First-principles data

Compound & System & Functional & Remark & Arrhenius activation energy E$_a$ with the adsorbed state as initial state, T = 250 °C [eV] & log10 of the surface reaction rate constant relative to the adsorbed state, k in s⁻¹, T = 250 °C & log10 of the reverse rate constant in s⁻¹ at 250 °C & log10 of the reactive sticking coefficient at 250 °C \\
\hline
amorphous SiO$_2$ surface with an OH density of 4.1 nm⁻² & reaction C5H9O2* + H2 → tBuCOOH + H* at a full inhibitor layer of pivalic acid (bound by tBuCOOH + OH* → C5H9O2* + H2O; 2.8 per nm²), 1.45 nm² periodic slab, gas held at 10 Pa & transition-state theory on HSE06-D3(BJ)//r2SCAN+rVV10 & r2SCAN+rVV10 missed its lab check on layers' densities and losses; one patch of a glass that a learned potential made; the slab has a lower form & 1.89 & -8.4 & 0.7 & -20.6 \\